[PBE] alpha-LiAlO2 (R-3m): computed band gap = 6.04 eV